Simulation summary

YZn₂GaAl in Imm2 | rMS-RPBEl | electronic density of states near the Fermi level (within about 0.2 eV): 0.193 states/eV per atom
L12 CrPd₃ | WC (remark: not the ground state) | electronic density of states near the Fermi level (within about 0.2 eV): 1.403 states/eV per atom | Fermi velocity averaged over the Fermi surface: 2.347 10⁵ m/s | spin polarisation in the vicinity of the Fermi level: 54.14 % | maximum atom-resolved spin moment: 2.840 μB
MgCdHgSnO₄ in Cm | HSE | electronic density of states near the Fermi level (within about 0.2 eV): 0.059 states/eV per atom
MAX-phase Ti₂CGe, +1.5% biaxial strain parallel to (10-10) | GGA-PBEsol | electronic density of states near the Fermi level (within about 0.2 eV): 0.408 states/eV per atom | energy relative to the unstrained structure: 6.213 meV/atom | mean in-plane normal stress in the tension-positive convention: 4.988 GPa